We ran HSE06 on the (112̄0) Cs₂NaFeH₆ surface (space group P3̄m1) (6.2-Å-thick slab) and found that its maximum spin magnetic moment on a single atom is 0.930 Bohr magnetons.